First-principles data

1. rhombohedral BeK₄As₂ (space group R3̄m, #166): r²SCAN+rVV10 m_e* in the ab plane 0.29 m₀, conduction-band effective mass along c 0.30 m₀